Computed values

| Compound | Symmetry | System | measured | Method | Result |
|---|---|---|---|---|---|
| Cr2AlC MAX phase | No. 194 | - | shear modulus 121 GPa (ceramic), Young's modulus 299 GPa (polycrystal, sintered, density 4.95 g/cm3, parallel to compaction direction) | r²SCAN | near-Fermi-level density of states (DOS, window half-width ≈ 0.2 eV) 0.729 states/eV per atom; Hill-averaged shear modulus G_H 151.6 GPa; aggregate Young's modulus Y (VRH) 364.9 GPa; single-crystal elastic constant C11 405.3 GPa; single-crystal elastic constant C12 92.63 GPa; single-crystal elastic constant C13 114.9 GPa |
| tetragonal RuPt2Ni2Ga5 | No. 99 | pressurized to 4 GPa | - | GGA-PBEsol | near-Fermi-level density of states (DOS, window half-width ≈ 0.2 eV) 0.411 states/eV per atom |
| tetragonal ReCoIn | No. 107 | - | - | HISS | near-Fermi-level density of states (DOS, window half-width ≈ 0.2 eV) 0.312 states/eV per atom; spin polarization near the Fermi level -5.35 %; largest atomic spin magnetic moment 1.229 μB |
| NiAs-type PtSn | P63/mmc | - | - | LAK | near-Fermi-level density of states (DOS, window half-width ≈ 0.2 eV) 0.356 states/eV per atom; average Fermi velocity 10.18 10⁵ m/s |
| SrCuS2 | P4/mmm | - | - | N12-SX | near-Fermi-level density of states (DOS, window half-width ≈ 0.2 eV) 0.178 states/eV per atom; average Fermi velocity 10.57 10⁵ m/s |
| tetragonal Ti2VSi2 | No. 127 | - | - | LDA (VWN) | near-Fermi-level density of states (DOS, window half-width ≈ 0.2 eV) 0.564 states/eV per atom |
| tetragonal Y2Sc2O | No. 123 | pressurized to 8 GPa | - | DFT-LDA | near-Fermi-level density of states (DOS, window half-width ≈ 0.2 eV) 0.977 states/eV per atom |
| orthorhombic Hf4TiV | No. 38 | - | - | PBEsol+SOC | near-Fermi-level density of states (DOS, window half-width ≈ 0.2 eV) 1.485 states/eV per atom; largest atomic spin magnetic moment 1.578 μB; magnitude of the largest atomic orbital magnetic moment 0.130 μB |
| tetragonal Cu2AuAl | No. 123 | fixed Pd2AuAl cell | - | HSE12s | near-Fermi-level density of states (DOS, window half-width ≈ 0.2 eV) 0.236 states/eV per atom; average Fermi velocity 11.78 10⁵ m/s |
| tetragonal LiTiZr2O6 | No. 87 | - | - | DFT-LDA | near-Fermi-level density of states (DOS, window half-width ≈ 0.2 eV) 0.310 states/eV per atom |
| tetragonal HfRu4Zn2Ge | No. 123 | - | - | PBEsol+SOC | near-Fermi-level density of states (DOS, window half-width ≈ 0.2 eV) 0.993 states/eV per atom |
| rhombohedral Pb3Ge5 | No. 160 | - | - | r²SCAN | near-Fermi-level density of states (DOS, window half-width ≈ 0.2 eV) 0.351 states/eV per atom |
| tetragonal Ru3ZnSn2 | No. 123 | pressurized to 9 GPa | - | GGA-PBEsol | near-Fermi-level density of states (DOS, window half-width ≈ 0.2 eV) 0.736 states/eV per atom |
| cubic W | No. 227 | ε_biax = +2.25% in the (001) plane | - | r²SCAN | near-Fermi-level density of states (DOS, window half-width ≈ 0.2 eV) 1.170 states/eV per atom; elastic strain energy 6.396 meV per atom; mean in-plane normal stress in the tension-positive convention 3.471 GPa |
| trigonal ReTi2S2Se4 | No. 156 | - | - | DFT-LDA | near-Fermi-level density of states (DOS, window half-width ≈ 0.2 eV) 0.440 states/eV per atom |
| hexagonal Sr2NiCu | No. 194 | - | - | optB86b-vdW | near-Fermi-level density of states (DOS, window half-width ≈ 0.2 eV) 0.776 states/eV per atom |
| orthorhombic NiCu3Al4 | No. 65 | - | - | r²SCAN | near-Fermi-level density of states (DOS, window half-width ≈ 0.2 eV) 0.160 states/eV per atom |
| NbV3Mo2Si2 | Pmm2 | - | - | rev-vdW-DF2 | near-Fermi-level density of states (DOS, window half-width ≈ 0.2 eV) 0.709 states/eV per atom |
| tetragonal Ba2Pb2Sb2O | No. 139 | - | - | WC | near-Fermi-level density of states (DOS, window half-width ≈ 0.2 eV) 0.180 states/eV per atom |
| rhombohedral Ca4Se3 | No. 166 | ε_biax = +1% in the (11-20) plane | - | r²SCAN | near-Fermi-level density of states (DOS, window half-width ≈ 0.2 eV) 0.141 states/eV per atom; elastic strain energy 1.403 meV per atom; mean in-plane normal stress in the tension-positive convention 0.832 GPa |
| Co2Ni2Cu3 | Imm2 | at 4 GPa | - | HSE | near-Fermi-level density of states (DOS, window half-width ≈ 0.2 eV) 0.329 states/eV per atom; spin polarization near the Fermi level -32.48 %; largest atomic spin magnetic moment 2.215 μB |
| cubic Hf3Pt | No. 223 | - | - | HSE | near-Fermi-level density of states (DOS, window half-width ≈ 0.2 eV) 0.836 states/eV per atom |
| hexagonal Hf2CAs | No. 194 | +2% (0001) biaxial strain, out-of-plane dimension fixed | - | PBEsol+SOC | near-Fermi-level density of states (DOS, window half-width ≈ 0.2 eV) 0.529 states/eV per atom; elastic strain energy 14.01 meV per atom; mean in-plane normal stress in the tension-positive convention 7.014 GPa |
| orthorhombic Sr6ZnGa | No. 65 | - | - | r²SCAN | near-Fermi-level density of states (DOS, window half-width ≈ 0.2 eV) 0.800 states/eV per atom |